Simulation summary

* Al2Ge2O7 (C2/c), Al monovacancy: r2SCAN with HSE06 band edges (remark: further charges may be stable) E(2+/+) - E_VBM 1.21 eV, E_CBM - E(2+/+) 4.42 eV, E(+/-) - E_VBM 1.99 eV, E_CBM - E(+/-) 3.63 eV, E(-/2-) - E_VBM 2.27 eV, E_CBM - E(-/2-) 3.36 eV
* Sn2TeS3 (C2/m), Al on Sn's site, site 4i at 0.25 0 0.5: r2SCAN+rVV10 with HSE06 band edges E(0/-) - E_VBM 0.40 eV, E_CBM - E(0/-) 0.66 eV
* low quartz (SiO2), H interstitial defect paired with a Si monovacancy: PBE0 E(+/0) - E_VBM 2.74 eV
* ZnSrAsF (P4/nmm), Zn-on-Sr antisite defect: HSE06 E(0/-) - E_VBM 0.93 eV, E_CBM - E(0/-) 0.57 eV, E(-/2-) - E_VBM 1.15 eV, E_CBM - E(-/2-) 0.35 eV
* CdZnTe2 (I-42d), Te vacancy: DD-RSH-CAM E(2+/0) - E_VBM 0.96 eV, E_CBM - E(2+/0) 1.35 eV, E(0/2-) - E_VBM 1.95 eV, E_CBM - E(0/2-) 0.36 eV
* Al2AsP (P-4m2), O on As's site: HSE06 (remark: further charges may be stable) E(+/-) - E_VBM 1.57 eV, E_CBM - E(+/-) 0.34 eV
* CdSbP (C2), Ge on P's site: r2SCAN+rVV10 with HSE06 band edges E(0/-) - E_VBM 0.01 eV, E_CBM - E(0/-) 0.71 eV
* Ag5YSr2S6 (C2/m), La dopant on a Sr site: HSE06 (remark: further charges may be stable) E(+/0) - E_VBM 2.26 eV, E_CBM - E(+/0) 0.03 eV
* wurtzite BP, O dopant on a P site: r2SCAN with HSE06 band edges E(+/0) - E_VBM 0.02 eV, E_CBM - E(+/0) 1.69 eV, E(0/-) - E_VBM 1.62 eV, E_CBM - E(0/-) 0.09 eV
* Ca5Al2P6 (Pbam), P vacancy, site 4h at 0.01 0.41 0.5: DD-RSH-CAM (remark: further charges may be stable) E(+/0) - E_VBM 0.76 eV, E_CBM - E(+/0) 0.53 eV, E(0/-) - E_VBM 1.03 eV, E_CBM - E(0/-) 0.26 eV
* rutile GeO2, Si dopant on a Ge site paired with an As dopant on a Ge site: PBE0 E(+/-) - E_VBM 3.90 eV
* Zr3O3N2 (Cmcm), Cl on O's site, site 8f at 0 0.04 0.12: r2SCAN with HSE06 band edges E(+/0) - E_VBM 3.43 eV, E_CBM - E(+/0) 0.65 eV, E(0/-) - E_VBM 3.68 eV, E_CBM - E(0/-) 0.40 eV